First-principles data

Calculations on a free-standing 6-cation-layer (100) slab of body-centred tetragonal P42/mnm ZnO (indexing cell 5.5 × 5.5 × 3.3 Å, surface cell 2×1, H₂O coverage per face: 2 per 36 Å²) with LDA on r2SCAN+rVV10 geometries (remark: not checked against measurements) yield an energy relative to the bulk wurtzite (P63mc) phase and free H2O at 0 K of 12.6 meV per cation and an energy of the crystal that it was cut from relative to the bulk wurtzite (P63mc) phase of 73.0 meV per cation.